amorphous form of InGaZnO₄, O atom (bonded to 2 In and 1 Zn; to 3 In and 1 Zn without the defect; 2.75 Å from the defect) at an O vacancy holding one H (charge -1; as H on metal; the missing O was bonded to 1 In, 1 Ga and 2 Zn; nearest metals Ga at 2.0 Å, In at 2.1 Å, Zn at 2.3 Å, Zn at 2.4 Å and In at 3.6 Å) / DFT-r2SCAN (remark: such values missed their lab check; a learned potential made the glass; it may ionize in a larger cell; metals trap two of the electrons, and in HSE06 such forms are almost never as stable as charge +1; the sign means little, as η is near 1) / ¹⁷O quadrupolar coupling constant C_Q: 1.95 MHz / electric field gradient asymmetry parameter: 0.92